Simulation summary

| crystal | space group | functional | remark | result |
|---|---|---|---|---|
| RbK2GdNb2O8 | P-3m1 | r²SCAN | - | 4f orbital population per Gd atom (occupied states) 7.1; VBM-referenced center of mass of the occupied Gd 4f partial DOS -1.69 eV; 4d orbital population per Nb atom (occupied states) 2.7; VBM-referenced center of mass of the occupied Nb 4d partial DOS -2.55 eV; 2p orbital population per O atom (occupied states) 4.9; VBM-referenced center of mass of the occupied O 2p partial DOS -1.39 eV |
| Ca3Au4In4 | Immm | r²SCAN | - | average Bader volume per Ca atom 14.9 Å^3; average Bader volume per Au atom 31.3 Å^3; average Bader volume per In atom 23.1 Å^3 |
| tetragonal YNbO4 | I41/a | r²SCAN | elastically unstable | elastic constant C11 262 GPa; elastic constant C12 129 GPa; elastic constant C13 71.3 GPa; elastic constant C33 219 GPa; elastic constant C44 38.4 GPa; elastic constant C66 6.1 GPa |
| LaCoSn2 | Cmcm | r²SCAN | - | average Bader volume per La atom 23.1 Å^3; average Bader volume per Co atom 17.4 Å^3; average Bader volume per Sn atom 26.6 Å^3 |